Simulation summary

Within rev-vdW-DF2, the band of the wag of NH2 bonded to two Mo (mixed with the twist of NH2 bonded to two Mo; the higher in wavenumber of 2 such; one mode per cell) at the reacting site after the step N2H4 → NH2* + NH2* (N2H4 dissociates at its N-N bond) on pristine Mo(110) (1.1 nm² cell) (remark: not checked against measurements; the product may have lower forms) is found to have an out-of-plane IR intensity per cell of 0.1 km/mol.
Within PBEsol, the band of the rock of CH3 bonded to C (mixed with the twist of CH2 bonded to C and Zn; the lower in wavenumber of 2 such; 2 modes per cell) at the reacting site before the step O-H* + O-ZnEt* → (O)2Zn* + C2H6 (earlier: ZnEt2 binds at O-H and loses Et as C2H6) on amorphous InGaZnO$_4$ with a surface OH density of 6.9 nm⁻² (1.2 nm² cell) (remark: not checked against measurements; one small patch, and a learned potential made the glass; rough, from few k-points) is found to have an in-plane IR intensity per cell (x + y) of 8.1 km/mol.
The band of the wag of CH2 bonded to C and Zn (mixed with the rock of CH3 bonded to C; one mode per cell) at the reacting site after the step O-SiMe3* + ZnEt2 → O-ZnEt* + SiMe3Et (earlier: SiMe3(NMe2) binds at O-H and loses NMe2 as HNMe2) on OH-terminated α-cristobalite SiO$_2$(101) with 4.9 single Si-OH groups per nm² (1.6 nm² cell) was studied in PBEsol (remark: not checked against measurements; the product may have lower forms; rough, from few k-points), where its in-plane IR intensity per cell (x + y) equals 1.5 km/mol.
Within PBEsol, the band of the C-C stretch of CH2 bonded to C and Si (mixed with the C-C stretch of CH3 bonded to C; rock of CH3 bonded to C; the lower in wavenumber of 2 such; one mode per cell) at the reacting site after the step N-H* + Si(nPr)(OMe)3 → N-Si(nPr)(OMe)2* + MeOH on β-Si$_3$N$_4$(0001) functionalized with NH$_2$ at 6.0/nm² and NH at 6.0/nm² (1.5 nm² cell) (remark: not checked against measurements; the product may have lower forms; rough, from few k-points) is found to have an in-plane IR intensity per cell (x + y) of 17 km/mol.
Within rev-vdW-DF2, the band of the umbrella of CH3 bonded to C (one mode per cell) at the reacting site before the step Et* → CH2=CH2* + H* (earlier: Et is adsorbed alone) on bare Ru(0001) (1.0 nm² cell) (remark: not checked against measurements) is found to have an out-of-plane IR intensity per cell of 0.0 km/mol.
The band of the rock of CH3 bonded to Si (the higher in wavenumber of 2 such; 2 modes per cell) at the reacting site after the step SiMe3(NMe2) → SiMe3* + NMe2* on bare hexagonal-structure La$_2$O$_3$(0001) slab (1.2 nm² cell) was studied in PBEsol (remark: not checked against measurements; the product may have lower forms; rough, from few k-points), where its in-plane IR intensity per cell (x + y) equals 350 km/mol.
Within PBEsol, the band of the antisymmetric C-H stretch of CH3 bonded to Si (6 modes per cell) at the reacting site after the step Si-H* + SiMe3(NMe2) → Si-SiMe3* + HNMe2 on Si(110) with each topmost Si atom capped by a single H (1.3 nm² cell) (remark: not checked against measurements; the product may have lower forms) is found to have an out-of-plane IR intensity per cell of 7.7 km/mol.
Within PBEsol, the band of the bend of OH bonded to two Hf (the 3rd highest in wavenumber of 4 such; one mode per cell) at the reacting site after the step O-H* + SiH3(NSi2H6) → O-SiH3* + disilazane on hydroxylated monoclinic HfO2(-111), with 2.3 terminal OH and 2.3 bridging OH per nm² (1.3 nm² cell) (remark: not checked against measurements; the product may have lower forms) is found to have an out-of-plane IR intensity per cell of 15 km/mol.
Within r²SCAN+rVV10, the band of the symmetric N-H stretch of NH2 bonded to Hf (2 modes per cell) at the reacting site after the step N-H* + N-Hf(NH2)3* → (N)2Hf(NH2)2* + NH3 (earlier: HfCl4 binds at N-H and loses Cl as HCl, then NH3 replaces the grafted group's Cl with NH2, releasing HCl (three times)) on (10$\bar{1}$0) surface of AlN with one NH$_2$ group bonded to each outermost aluminum and one hydrogen atom to each outermost nitrogen (0.9 nm² cell) (remark: not checked against measurements; the product may have lower forms) is found to have an out-of-plane IR intensity per cell of 0.0 km/mol.
Within PBEsol, the band of the symmetric Ru-C stretch of CH bonded to two C and Ru (one mode per cell) at the reacting site after the step RuCp2 → Ru(C5H5)* + C5H5* on pristine Ir(111) (1.0 nm² cell) (remark: not checked against measurements; the product may have lower forms) is found to have an out-of-plane IR intensity per cell of 1.9 km/mol.
The band of the symmetric N-H stretch of weakly hydrogen-bonded NH2 bonded to Ga (one mode per cell) at the reacting site after the step N-H* + HfCl4 → N-HfCl3* + HCl on GaN(10-10), with one NH2 on each top Ga and one H on each top N (1.0 nm² cell) was studied in r²SCAN+rVV10 (remark: not checked against measurements; the product may have lower forms), where its out-of-plane IR intensity per cell equals 7.4 km/mol.
The band of the W-O stretch of O bonded to Mo and three W (mixed with the antisymmetric W-O stretch of O bonded to Mo and three W; antisymmetric Mo-O stretch of O bonded to Mo and three W; the 3rd highest in wavenumber of 3 such; one mode per cell) at the reacting site after the step MoO2Cl* → MoO2* + Cl* (earlier: MoO2Cl2 dissociates at its bond to Cl) on pristine W(110) (1.1 nm² cell) was studied in PBEsol (remark: not checked against measurements; other bonds also changed, which the equation doesn't show; the product may have lower forms), where its out-of-plane IR intensity per cell equals 0.0 km/mol.